First-principles data

the aqueous cleavage of the Si-O bond of Si(OH)3-OGe(OH)3 (a cluster model of SiGe's oxide) by HF, 3 further explicit waters, etchant at 1 mol/L, associative path
functional: ωB97M-V/C-PCM//B3LYP-D4
remark: this method missed its lab check
free energy of activation ΔG<sub>act</sub> (25 °C, max. rise from reactants or any prior minimum): 52.5 kJ/mol
common logarithm of the transition-state theory (TST) rate per bond per second in 1 molar etchant at 25 °C: 3.6

amorphous Al<sub>2</sub>O<sub>3</sub> with 7.2×10¹⁴ OH/cm², reaction C3H7Cl2OSi* + H2 → C3H8Cl2OSi + H* at a full inhibitor layer of trichloro(propyl)silane (bound by Si(nPr)Cl3 + H* → SiC3H7Cl2* + HCl; 2.7 per nm²), cell footprint 1.11 nm², gas pressure set to 10 Pa
functional: transition-state theory on rev-vdW-DF2//r2SCAN+rVV10
remark: r2SCAN+rVV10 missed its lab check on layers' densities and losses; one patch of a glass that a learned potential made; the loss may only thin the layer; the slab has a lower form; with estimated vibrations
base-10 logarithm of the per-site net rate in s⁻¹ at 150 °C, assuming no competing reactions: -23.6
base-10 logarithm of the per-site net rate in s⁻¹ at 250 °C, assuming no competing reactions: -18.8
base-10 logarithm of the per-site net rate in s⁻¹ at 350 °C, assuming no competing reactions: -15.5
base-10 logarithm of the per-site net rate in s⁻¹ at 450 °C, assuming no competing reactions: -13.1